Computed values

[r2SCAN+rVV10] AlAs(110) slab, otherwise clean, reaction H* + H* → H2(g) (recombinative desorption) at two top atoms that face each other across a trough (Al-H and As-H), 1.36 nm² cell: H–H separation in the transition state (bond formed in the reaction) = 1.25 Å, TS bond length of the scissile Al-H bond = 1.75 Å, TS bond length of the scissile As-H bond = 1.72 Å, lower bound on the imaginary barrier frequency ω‡ = 1028 cm^-1
[HSE] silicon carbodiimide nitride (#41), Fe dopant on a C site (FeC) (remark: less sure for a partly filled d or f shell; the carriers may be the host's own; a charge may not be stable; the host's gap may be too narrow; this method missed its lab check): E(-1/-3) - E_VBM = 4.43 eV, E_CBM - E(-1/-3) = 1.35 eV
[harmonic transition-state theory on rev-vdW-DF2] bond-breaking step CH3OH* → CH3* + OH* on η2-CuAl(001) (b < c < a) terminated in Al/Cu (remark: this method missed its lab check on barriers): log10 of the forward rate constant in s⁻¹ at 200 °C = 1.5, log10 of the forward rate constant in s⁻¹ at 300 °C = 3.6, log10 of the forward rate constant in s⁻¹ at 400 °C = 5.1, base-10 logarithm of the per-site reverse rate constant in s⁻¹ at 300 °C and unit coverages = -11.7, log10 of the reactive sticking probability at 300 °C = -4.4
[GGA-PBEsol] a 3-atom Mg cluster on bare TiN(100), lowest form found, unreacted with the surface (remark: the same calculation in r2SCAN+rVV10 missed its lab check): energy per atom to break the cluster up completely into isolated adatoms on the surface = 0.45 eV, binding energy of one atom to the rest of the adsorbed cluster, relative to an isolated adatom (positive if bound) = 0.78 eV, formation energy per metal atom (reference: bulk metal) = 0.55 eV, energy released per atom on forming the adsorbed cluster from free gas-phase atoms (positive if exothermic) = 1.16 eV
[LAK with a full core hole on r2SCAN geometries] Ga-Zn-O in the amorphous phase (Ga:Zn at. ratio 1:5), O atom (neighbours Ga at 1.83 Å (which has 4 O), Zn at 1.92 Å (4 O), Zn at 2.03 Å (4 O), Zn at 2.14 Å (3 O); 2.46 Å from the defect) at an O vacancy (charge 0; the missing O was bonded to 1 Ga and 2 Zn; nearest metals Zn at 1.6 Å, Zn at 1.6 Å, Ga at 2.4 Å, Zn at 2.7 Å and Zn at 2.8 Å), 1 eV broadening, energy scale calibrated to ZnO's measured peak (remark: not checked against measurements; a learned potential made the glass): O K-edge XANES peak cross-section (only peak) = 1.16 Mb
[LAK on r2SCAN geometries] non-crystalline In–Ga–Zn oxide with [In]:[Ga]:[Zn] = 1:2:1, O atom (bonded to 1 In, 1 Ga and 1 Zn; 2.68 Å from the defect) at an O vacancy (charge +2; the missing O was bonded to 1 In, 1 Ga and 1 Zn; nearest metals In at 2.1 Å, Zn at 2.3 Å, Ga at 2.6 Å, Ga at 3.7 Å and Ga at 3.9 Å) (remark: such values missed their lab check; a learned potential made the glass): oxygen-17 quadrupolar coupling C_Q = 4.81 MHz
[r2SCAN molecular dynamics] clean Ge(100)-p(2×2) buckled-dimer surface after addition of 3.1 O atoms per nm², recoil ejection of O from the surface, kick along the outward normal to the O atom, which has 2 O-Ge bonds to the surface and lies 0.13 Å below the highest atom, 1.28 nm² cell at 0 K, one trajectory after a recoil of 7.963 eV: height gained by the oxygen atom after 5.55 fs = 0.54 Å, height gained by the oxygen atom after 11.51 fs = 1.07 Å, height gained by the oxygen atom after 17.35 fs = 1.51 Å, height gained by the oxygen atom after 26.32 fs = 2.04 Å, height gained by the oxygen atom after 37.54 fs = 2.56 Å, height gained by the oxygen atom after 50.85 fs = 3.06 Å
[r²SCAN] Ge dangling bond with O_3 back-bonding and an added H, near the GeO2-on-Ge(001) interface, 3.6 Å into the amorphous GeO2 from interface 2 (remark: one site in one model; a nearby site is lower; a lower state of another sort isn't counted; a lower structure may be missing; not checked against measurements): E(products) − E(reactants) for passivation by atom exchange with molecular H2, with εF at germanium midgap = -1.20 eV
[r²SCAN] In-Ga-O in the amorphous phase (In:Ga at. ratio 1:1), O atom (bonded to 3 In and 1 Ga; 3.73 Å from the defect) at interstitial H (charge -1; as a hydroxyl; nearest metals Ga at 2.4 Å, Ga at 2.6 Å, Ga at 2.6 Å, In at 2.7 Å and In at 3.4 Å) (remark: not checked against measurements; a learned potential made the glass; metals trap two of the electrons, and in HSE06 such forms are almost never as stable as charge +1; without the cell's charged background, about 0.2 eV higher per unit of positive charge; with the core hole its sign may differ): initial-state O 1s core-level shift (CLS) from the mean O binding energy in the defect-free film = 0.09 eV, change in the atom's initial-state O 1s binding energy on introducing the defect = -0.09 eV
[RPBE//r2SCAN+rVV10] initially bare tetragonal SrTiO3(001), SrO-ended, after replacing 9.9 O per nm² by S, reaction O(surface) + 1/2 S2(g) → S(surface) + 1/2 O2(g), 1.21 nm² cell (remark: not checked against measurements; the slab may be too thin; this coverage is unstable against its neighbours, or a lower structure was missed): mean energy change of the reaction on going from zero to this coverage = 1.73 eV
[r²SCAN] low quartz (silica), complex of a S dopant on an O site and H at an interstitial site (S(O)–H(i)), net spin 1 μB at charge 0 and 0 μB at charge -1, in a metastable form at charge -1 (remark: one charge is never the lowest (negative U); such values missed their lab check): Franck–Condon relaxation energy in charge state 0 after a vertical transition from charge state -1 = 2.17 eV, Franck–Condon relaxation energy in charge state -1 after a vertical transition from charge state 0 = 2.71 eV
[optB88-vdW//rev-vdW-DF2] elementary step cyclo[CCHCHCHCH]* → cyclo[CCCHCHCH]* + H* on D0₂₃-type ZrAl3(110) with Al termination (remark: the same calculation in rev-vdW-DF2 missed its lab check): intrinsic activation energy of the surface step, from the adsorbed reactant = 1.06 eV
[RPBE//r2SCAN+rVV10] Ge(001)-(2×1):H surface, apart from the reacting sites, reaction Ge2H6(g) → GeH3* + GeH3* (dissociative adsorption; GeH3 goes to the Ge atom and GeH3 to the Sn atom) at neighbouring atoms of two dimers in one row (bare Ge and bare Sn), 2.56 nm² cell (remark: not checked against measurements): pre-reaction adsorption energy, negative when bound = 0.16 eV, ΔE_rxn from the separated reactants to the product = -1.11 eV
[CCSD(T)//ωB97X-D3(BJ)] gas-phase conversion of ScCl3 to Sc(CH3CH2O)Cl2 via protonolysis by CH3CH2OH with release of HCl (remark: the same calculation in ωB97M-V missed its lab check on transition metals' reaction enthalpies): molar reaction enthalpy ΔrH at T = 298 K = 5.7 kJ mol⁻¹
[DD-PBE0 on r2SCAN geometries] an extra Pd atom in amorphous HfO2, mean over cells' lowest sites (remark: not checked against measurements; a learned potential made the glass; an electronic state is unsure): E(0/-1) - E_VBM = 4.93 eV
[r²SCAN] Ga on Al's site near the interface of Al2O3 on GaN(0001), 3.1 Å into the amorphous Al2O3 from interface 2, the N face, (000-1), of GaN against Al2O3, at a site bonded to 4 O (remark: one site in one model; shallow levels aren't counted): charge state stable throughout the band gap of GaN = 0.00 e
[ωB97M-V//ωB97X-D3(BJ)] gaseous Mn(CF3)(CO)5, name: pentacarbonyl(trifluoromethyl)manganese (remark: not checked against measurements; far from the other functionals; the double hybrid and the other functionals disagree): IE_ad = 8.49 eV
[rev-vdW-DF2] surface reaction O2(ad) → 2 O(ad) on Ir(111) with coadsorbed cyclopentadienyl at 1.9 nm⁻², 1.61 nm² cell (remark: the layer has a lower arrangement that the search missed): stretched O–O distance of the dissociating bond in the transition state = 1.67 Å, ν_imag of the transition state (magnitude, slab frozen) = 373 cm^-1, q_Bader(ads) at the TS = -0.94 e, zero-point vibrational energy correction to the forward reaction barrier = -0.03 eV
[r2SCAN+rVV10] a bilayer of GaSe-type Ga2SeTe (Te-Ga-Ga-Se from the bottom) on GaSe-type Ga2SeTe (Se-Ga-Ga-Te from the bottom) with its upper layer shifted 5/12 of the cell's long diagonal from AbbA AccA stacking, sites lettered from the bottom, anions in capitals, AbbA BaaB is at 1/3 (remark: not checked against measurements): ΔE w.r.t. AbbA BaaB stacking = 9.87 meV per unit cell, interlayer distance between facing atomic planes = 3.662 Å
[RPBE] magnesium at the coincidence-lattice interface between Ru(0001) and the Si-terminated (111) face of cubic 3C-SiC, one solute atom per 0.76 nm², matched at 4:3 surface cells, rotated by 30°, SiC strained by 1.4% and 1.4% (remark: the same calculation in r2SCAN missed its lab check; an idealized interface, with no sites tried inside the SiC): Rice-Wang change in cleavage work per impurity atom (negative when embrittling), impurity left on the Ru side of the cleaved interface = -0.47 eV
[r2SCAN+rVV10] H-saturated Si(100)-2×1 (two H per dimer, one on each Si), reaction Si-H* + AlMeCl2 → Si-AlCl2* + CH4 (ligand exchange on a hydrogen-ended surface), 1.18 nm² cell: equilibrium length of the product's newly created Al-Si bond = 2.41 Å
[HISS] O vacancy near the Al2O3/In-terminated InP(001) interface, 4.6 Å into the amorphous Al2O3 from interface 1, the upper cation-terminated (001) face of InP against Al2O3, at a site bonded to 3 Al (remark: one site in one model; shallow levels aren't counted; a charge may be bound only by the small cell; a lower structure may be missing): charge state stable throughout the band gap of InP = 2 e
[rev-vdW-DF2] Hdmap adsorbed on Al/Cu-terminated θ-CuAl2(101), Hdmap: 1-dimethylamino-2-propanol: minimum adsorbate–surface O–Al distance = 2.02 Å, minimum adsorbate–surface N–Al distance = 2.20 Å, maximum C–C bond distance in the adsorbate = 1.52 Å, C–O bond length in the adsorbate = 1.46 Å, C–N bond length in the adsorbate = 1.48 Å
[r2SCAN+rVV10//rev-vdW-DF2] dissociation of adsorbed Co(CH2CHCH2)(CO)3 into adsorbed Co(CH2CHCH)(CO)3 and H on Co/Si-terminated CoSi(100) at a preadsorbed Si coverage of 14.1 nm⁻², 1.56 nm² cell (remark: this method puts whole depositions too far uphill; the surface itself rearranges; an adsorbed state may be short-lived; the slab's lower magnetic state isn't used): surface reaction energy ΔE, each adsorbate in its own cell = -0.78 eV